Calculated properties

bare α-quartz SiO₂(0001) reconstructed with surface Si-O-Si bridges, band of the antisymmetric C-H stretch of CH3 bonded to N (the higher in wavenumber of 2 such; one mode per cell) at the reacting site after the step SiMe3(NMe2) → SiMe3* + NMe2*, supercell cross-section 1.4 nm² by r2SCAN+rVV10 (remark: the product may have lower forms) -> avg. bond length (stretching bonds) 1.088 Å, interatomic force constant along the bond axis, from the Cartesian Hessian 30.7 eV/Å²